Computed values

## wurtzite AlSb (space group P63mc), +2.25% biaxial strain in the (0001) plane, other dimensions held
AM05 results
hole eff. mass (directional harmonic avg.): 0.183 m0
measured: unstrained AlSb (F-43m): hole mass 0.4 m_e

## Ni4GeSi3 (space group R3), +0.5% biaxial strain in the (0001) plane
GGA-PBEsol results
strain component in the direction normal to (0001): -0.541 %

## monoclinic Sn2Cu3Ag2Pd (space group Pm)
GGA-PBE results
electronic density of states near the Fermi level (within about 0.2 eV): 0.304 states/eV per atom

## rhombohedral Sn3Ge3N8 (space group R3)
PET-OMat-S (machine-learned potential) results
c44: 51.66 GPa